Calculated properties

Calculations on a complex of Cl on the C site and a vacancy on the Si sublattice in 4H-silicon carbide (4H polytype, charge +1, spin 1, on the hexagonal site of Si and the quasi-cubic site of C, about Cs symmetry, nucleus: C with 4 Si at 1.88 to 1.89 Å, 2.96 Å from the atom with the most spin, mean of 2 alike) with PBEsol on HSE06 geometries yield a ¹³C Fermi contact term a of 6.17 MHz, an anisotropic ¹³C HFC A_aniso (A∥ = A_iso + 2A_aniso) of 1.75 MHz and a N↑ − N↓ in the atom's Voronoi cell of 0.033 electrons.